Mo adatom bearing a cyclic CCHCHCHCHCH ligand on Mo(321); optB88-vdW//rev-vdW-DF2 (remark: the same calculation in rev-vdW-DF2 missed its lab check); formation energy w.r.t. Mo(s) + CH4(g) + H2(g): 4.78 eV
O-site F dopant in a-InGaZnO4 (270 K/ps quench), Fermi level at E_c, reference states 1/2 F2 and 1/2 O2, first shell of the O site before defect formation: Ga 1.87 Å, Zn 2.03 Å, Zn 2.05 Å, In 2.26 Å; HSE06 (relaxed in HSE06) (remark: a learned potential made the glass; not checked against measurements; one site in one model; includes a lasting rearrangement of the glass); E^f (q = +1): -0.68 eV; E^f (q = -1): 0.25 eV
CH3C(CH)CHC(CH)CH3 adsorbed on Ru(10-15); RPBE//rev-vdW-DF2 (remark: the same calculation in rev-vdW-DF2 missed its lab check); formation energy relative to CH4(g) and H2(g): 7.06 eV
CH adsorbed on Ir(111) precovered with 3.9 C per nm², 1.03 nm² cell; rev-vdW-DF2 (remark: this method missed its lab check on clean surfaces; the search may have missed a lower arrangement of the layer); formation energy relative to CH4(g) and H2(g): 0.88 eV; adsorption energy difference from the bare surface (positive if weaker): 0.47 eV
Rh(acac) adsorbed on Rh(111), acac: acetylacetonate; r2SCAN+rVV10//rev-vdW-DF2 (remark: the same calculation in rev-vdW-DF2 missed its lab check; the slab's lower magnetic state isn't used); E_f (vs. Rh(s), CH4(g), H2O(g), H2(g)): 5.96 eV
N occupying the oxygen site in a-Ga2O3, at an O site with original Ga–O bond lengths of 1.83, 1.93 and 1.95 Å, E_F at the CBM, referenced to ½N2 and ½O2; HSE06 (relaxed in HSE06) (remark: a learned potential made the glass; not checked against measurements, and a related check on crystals missed; one site in one model); E^f (q = +1): 6.14 eV; E^f (q = 0): 4.72 eV; E^f (q = -1): 2.86 eV